DFT results

HgNaCsS₂ in I4̄m2 | vdW-DF-C09 | elastic constant C13: 16.86 GPa | elastic constant C33: 37.59 GPa | elastic constant C44: 15.17 GPa | Poisson's ratio (Hill average): 0.248 | longitudinal speed of sound in a polycrystal: 3.114 km/s | transverse speed of sound in a polycrystal: 1.802 km/s
Y4Al3N7 in R3m | r2SCAN meta-GGA | elastic constant C13: 91.30 GPa | elastic constant C33: 429.8 GPa | elastic constant C44: 117.4 GPa | Poisson's ratio (Hill average): 0.287 | longitudinal speed of sound in a polycrystal: 7.766 km/s | transverse speed of sound in a polycrystal: 4.243 km/s
D022 MoNi3 in I4/mmm | GGA-PBEsol | elastic constant C13: 204.3 GPa | elastic constant C33: 364.8 GPa | elastic constant C44: 152.7 GPa | Poisson's ratio (Hill average): 0.317 | longitudinal speed of sound in a polycrystal: 6.402 km/s | transverse speed of sound in a polycrystal: 3.313 km/s
Ti₂NAs in R3m | GGA-PBEsol | elastic constant C13: 135.1 GPa | elastic constant C33: 357.2 GPa | elastic constant C44: 158.4 GPa | Drude plasma energy (mean over directions): 2.532 eV | Drude plasma energy (in the basal plane): 2.584 eV | Drude plasma energy (along c): 2.425 eV
CuPd₂Sc in P4/mmm | GGA-PBEsol | elastic constant C13: 123.8 GPa | elastic constant C33: 225.1 GPa | elastic constant C44: 67.52 GPa | Drude plasma energy (mean over directions): 2.594 eV | Drude plasma energy (in the basal plane): 2.582 eV | Drude plasma energy (along c): 2.619 eV
GaZnCo₆Si₄ in P6/mmm | GGA-PBEsol | elastic constant C13: 110.9 GPa | elastic constant C33: 355.0 GPa | elastic constant C44: 103.4 GPa | largest spin moment on one atom: 0.390 μB | Poisson's ratio (Hill average): 0.263 | longitudinal speed of sound in a polycrystal: 7.055 km/s
Cu₃KSe₂ in P3̄m1 | GGA-PBEsol | elastic constant C13: 13.55 GPa | elastic constant C33: 17.77 GPa | elastic constant C44: 16.33 GPa | Poisson's ratio (Hill average): 0.252 | longitudinal speed of sound in a polycrystal: 2.804 km/s | transverse speed of sound in a polycrystal: 1.614 km/s
CaLiN in P4₂/mmc | GGA-PBEsol | elastic constant C13: 34.76 GPa | elastic constant C33: 123.9 GPa | elastic constant C44: 33.44 GPa | Poisson's ratio (Hill average): 0.258 | longitudinal speed of sound in a polycrystal: 7.407 km/s | transverse speed of sound in a polycrystal: 4.229 km/s
Sc₂O₂Se in P3̄m1 | AM05 | elastic constant C13: 86.93 GPa | elastic constant C33: 233.8 GPa | elastic constant C44: 87.81 GPa | Poisson's ratio (Hill average): 0.268 | longitudinal speed of sound in a polycrystal: 7.003 km/s | transverse speed of sound in a polycrystal: 3.940 km/s
Hf₂CN₄ in P3̄m1 | GGA-PBEsol | elastic constant C13: 117.2 GPa | elastic constant C33: 337.9 GPa | elastic constant C44: 15.64 GPa | Poisson's ratio (Hill average): 0.413 | longitudinal speed of sound in a polycrystal: 5.153 km/s | transverse speed of sound in a polycrystal: 1.980 km/s
NaAlS2 in R-3m | GGA-PBEsol | elastic constant C13: 27.19 GPa | elastic constant C33: 104.9 GPa | elastic constant C44: 33.28 GPa | Poisson's ratio (Hill average): 0.229 | longitudinal speed of sound in a polycrystal: 6.677 km/s | transverse speed of sound in a polycrystal: 3.959 km/s
K₂CsI₃ in P3̄m1 | vdW-DF2 | elastic constant C13: 9.78 GPa | elastic constant C33: 16.74 GPa | elastic constant C44: 9.90 GPa | Poisson's ratio (Hill average): 0.289 | longitudinal speed of sound in a polycrystal: 2.452 km/s | transverse speed of sound in a polycrystal: 1.336 km/s
CdNaKS₂ in I4̄m2 | DFT-LDA | elastic constant C13: 16.82 GPa | elastic constant C33: 55.31 GPa | elastic constant C44: 1.76 GPa | Poisson's ratio (Hill average): 0.373
RhPd2Sn in P4/mmm | HSE06 hybrid DFT | elastic constant C13: 147.0 GPa | elastic constant C33: 250.3 GPa | elastic constant C44: 62.65 GPa | Poisson's ratio (Hill average): 0.364 | longitudinal speed of sound in a polycrystal: 4.734 km/s | transverse speed of sound in a polycrystal: 2.189 km/s
CuKC₂ in P4/mmm | HISS+SOC | elastic constant C13: 0.86 GPa | elastic constant C33: 323.4 GPa | elastic constant C44: 2.31 GPa | Poisson's ratio (Hill average): 0.287
LuTe in P-6m2 | r2SCAN meta-GGA | elastic constant C13: 46.30 GPa | elastic constant C33: 148.6 GPa | elastic constant C44: 60.18 GPa | Poisson's ratio (Hill average): 0.240 | longitudinal speed of sound in a polycrystal: 3.711 km/s | transverse speed of sound in a polycrystal: 2.170 km/s
AlCuMg₂Se₄ in I4̄2m | SOGGA | elastic constant C13: 51.72 GPa | elastic constant C33: 79.31 GPa | elastic constant C44: 23.43 GPa | Poisson's ratio (Hill average): 0.358 | longitudinal speed of sound in a polycrystal: 4.581 km/s | transverse speed of sound in a polycrystal: 2.151 km/s
Al₂LaYO₆ in R3̄ | GGA-PBEsol | elastic constant C13: 71.64 GPa | elastic constant C33: 263.3 GPa | elastic constant C44: 45.87 GPa | Poisson's ratio (Hill average): 0.297 | longitudinal speed of sound in a polycrystal: 7.119 km/s | transverse speed of sound in a polycrystal: 3.822 km/s
RhBa₂ in P3̄m1 | HSE06 hybrid DFT | elastic constant C13: 3.75 GPa | elastic constant C33: 12.55 GPa | elastic constant C44: 1.15 GPa | Poisson's ratio (Hill average): 0.336 | longitudinal speed of sound in a polycrystal: 1.882 km/s | transverse speed of sound in a polycrystal: 0.935 km/s
GeSi6C7 in I-4m2 | GGA-PBEsol | elastic constant C13: 134.9 GPa | elastic constant C33: 377.1 GPa | elastic constant C44: 233.4 GPa | Poisson's ratio (Hill average): 0.174 | Vickers hardness (empirical estimate): 27.28 GPa | longitudinal speed of sound in a polycrystal: 11.19 km/s
RuIrW₂ in I4/mmm | GGA-PBEsol | elastic constant C13: 262.2 GPa | elastic constant C33: 535.2 GPa | elastic constant C44: 210.3 GPa | Poisson's ratio (Hill average): 0.289 | longitudinal speed of sound in a polycrystal: 5.534 km/s | transverse speed of sound in a polycrystal: 3.015 km/s
ScNa₂BO₄ in I4̄ | GGA-PBEsol | elastic constant C13: 70.07 GPa | elastic constant C33: 81.95 GPa | elastic constant C44: 51.46 GPa | Poisson's ratio (Hill average): 0.318 | longitudinal speed of sound in a polycrystal: 6.590 km/s | transverse speed of sound in a polycrystal: 3.408 km/s
Ga2AlBAs4 in I-42m | GGA-PBEsol | elastic constant C13: 58.35 GPa | elastic constant C33: 127.0 GPa | elastic constant C44: 65.94 GPa | Poisson's ratio (Hill average): 0.239 | Vickers hardness (empirical estimate): 7.930 GPa | longitudinal speed of sound in a polycrystal: 5.570 km/s
CaAl2Te4 in I422 | GGA-PBEsol | elastic constant C13: 17.24 GPa | elastic constant C33: 85.85 GPa | elastic constant C44: 20.83 GPa | Poisson's ratio (Hill average): 0.275